First-principles data

Calculations on a pair made of N substituting for O and Cu in an interstitial position in alpha-quartz silicon(IV) oxide in P3221 (charge -1, spin 1/2, about C1 symmetry, nucleus: O with 2 Si at 1.60 to 1.74 Å and 1 Cu at 2.36 Å, 2.36 Å from the atom with the most spin) with DFT-HSE06 (remark: this charge is never the stable one) yield an integrated p spin density inside the atomic PAW sphere of 0.124 electrons.
Calculations on N substituting for O in ferroelectric orthorhombic hafnium(IV) oxide (charge +2, spin 1/2, on the O site with 3 Hf at a mean 2.10 Å, about C1 symmetry, nucleus: O with 3 Hf at 2.05 to 2.14 Å, 2.54 Å from the atom with the most spin) with DFT-HSE06 (remark: the electron may be partly the host's own) yield an integrated p spin density inside the atomic PAW sphere of 0.029 electrons.